DFT results

Q: What does PET-OMat-S (machine-learned potential) give for Ga3Al2Sb5 (No. 160)?
A: The formation energy is -0.14 eV/atom.

Q: What does DFT (PBE) give for DyNi2As4 (No. 70)?
A: The formation energy is -0.35 eV/atom.

Q: What does MACE-MPA-0 (machine-learned potential) give for Sr2NbPbO6 (P4/mmm)?
A: The formation energy is -2.41 eV/atom.

Task: estimate the DFT (PBEsol) result for Pt3In7 (No. 229).
Answer: formation energy -0.44 eV/atom

In experiments on GeO2 (phase not stated), the formation enthalpy is -580 kJ/mol (298 K).
Q: What does r2SCAN meta-GGA give for β-quartz GeO2 (remark: doubtful: it includes the strain energy of another functional's geometry)?
A: The formation energy is -1.66 eV/atom.

Q: What does DFT (PBE) give for SnSi2CGe2 (No. 8)?
A: The formation energy is 0.30 eV/atom.

Q: What does r2SCAN+rVV10 give for SrCd2Ge2 (No. 139) (remark: doubtful: it includes the strain energy of another functional's geometry)?
A: The formation energy is -0.37 eV/atom.

Q: What does DFT (PBEsol) give for Li3VO4 (No. 31)?
A: The formation energy is -2.42 eV/atom.